DFT results

| formula | case | method | remark | result |
|---|---|---|---|---|
| Ru(chd)(CO)* → Ru(CO)* + chd* on Ru(10-11) | chd: 1,3-cyclohexadiene | harmonic transition-state theory on optB88-vdW//rev-vdW-DF2 | the same calculation in rev-vdW-DF2 missed its lab check on barriers; an adsorbate's ring lies on the surface, and has nearly left its metal; close to its periodic image, so may depend on the cell's size; the barrier may be too low, as DFT didn't follow the whole path; DFT didn't follow the whole path | log10 of the forward rate constant in s⁻¹ at 200 °C -0.2; log10 of the forward rate constant in s⁻¹ at 300 °C 2.1; log10 of the forward rate constant in s⁻¹ at 400 °C 3.7 |
| reaction Rh(Me-amd)(CO)2* → Rh(Me-amd)(CO)* + CO* on Rh(111) precovered with 5.7 NH per nm² | 1.57 nm² cell, Me-amd: N,N'-dimethylacetamidinate | harmonic transition-state theory on optB88-vdW//rev-vdW-DF2 | the same calculation in rev-vdW-DF2 missed its lab check on clean surfaces' barriers; may be too fast, as any rise to the separated fragments isn't counted | log10 of the forward rate constant in s⁻¹ at 200 °C 10.0; log10 of the forward rate constant in s⁻¹ at 300 °C 10.5; log10 of the forward rate constant in s⁻¹ at 400 °C 10.9; log10 γ (reaction probability per gas-phase collision with the surface, no blocking by the layer, 300 °C) 0.0 |